Calculated properties

We ran PW91 on the alpha-LiAlO2 (11-20) surface [R-3m] (12.7 Å film) and found that its ionization potential is 5.90 eV.
When a (001)-oriented film of HfO2 (about 8 Å thick) is calculated with PBE, the ionization potential is 5.22 eV.
When the (110) surface of half-Heusler ScAuSn [F-43m] (4.5 Å film) is calculated with PBE, the ionization potential is 4.13 eV.
When a 2D form of Ga2TeSe [Cm] (1 layer) is calculated with PBE+D3(BJ) (remark: doubtful), the ionization potential is 5.33 eV.
When a 2D form of InTe [R3m] (2 layers) is calculated with LDA (remark: doubtful), the ionization potential is 5.17 eV.
We ran PBE on the wurtzite InAs (10-10) surface (14.9 Å film) and found that its ionization potential is 4.77 eV. As measured, InAs (F-43m) has an ionisation energy of 5.3 eV (photoemission threshold).
When the Cd2STe (11-20) surface [P3m1] (8.7 Å film) is calculated with PBE, the ionization potential is 5.54 eV.
When a sheet of skippenite (Bi2Se2Te) [R-3m] (3 layers) is calculated with PBE+D3(BJ), the ionization potential is 5.42 eV.